Within BLYP, the Ti-Cr-Ir compound Ti2CrIr (space group P4/mmm) is found to have a density of states within about 0.4 eV of the Fermi level of 0.864 states/eV per atom.

Within optB86b-vdW, the Hf-Co-Sn compound HfCoSn (space group P-62c) is found to have a density of states within about 0.4 eV of the Fermi level of 0.456 states/eV per atom.

the Hf-Nb-In compound Hf5Nb3In4 (space group Cm) was studied in HSEsol (remark: doubtful: the average over energy may be far from the value at the Fermi level itself, and can even change the other way), where its density of states within about 0.4 eV of the Fermi level equals 0.548 states/eV per atom.

Within GGA-PBEsol, lanthanum rhodium phosphide (LaRh2P2) (space group Fmmm) is found to have a density of states within about 0.4 eV of the Fermi level of 0.391 states/eV per atom.

Within HSE, the Hf-V-Ga compound HfVGa (space group I4/mmm) is found to have a density of states within about 0.4 eV of the Fermi level of 0.639 states/eV per atom.

titanium copper silicide (Ti4CuSi4) (space group C2/m) was studied in mBEEF, where its density of states within about 0.4 eV of the Fermi level equals 0.445 states/eV per atom.

Ni at the Cr position in W-Cr compound WCr2 (space group Fd-3m) (1 in every 16 substituted) was studied in HSE03, where its density of states within about 0.4 eV of the Fermi level equals 0.840 states/eV per atom.

A neutral O interstitial in NbPtB (space group Cmcm) (30-atom cell) was studied in GGA-PBEsol, where its density of states within about 0.4 eV of the Fermi level equals 0.375 states/eV per atom.

Within HSE, Al substituting for Ga (site 2 of 2) in Sc5Ga3 (space group C2/m) (1 in 12) is found to have a density of states within about 0.4 eV of the Fermi level of 0.543 states/eV per atom.

Within GGA-PBEsol, Y at the Ta position in AlB2-type TaB2 (space group P6/mmm) (doped with 4.17% yttrium) (remark: doubtful: the k-mesh, or the interpolation on it, may be too coarse) is found to have a density of states within about 0.4 eV of the Fermi level of 0.297 states/eV per atom.

Within r²SCAN, a neutral Sn vacancy in Ag-Sn compound Ag7Sn (space group Fm-3m) (32 atoms per supercell) is found to have a density of states within about 0.4 eV of the Fermi level of 0.279 states/eV per atom.

Cu2GeTe3 (space group Cc) was studied in r2SCAN+SOC, where its density of states within about 0.4 eV of the Fermi level equals 0.195 states/eV per atom.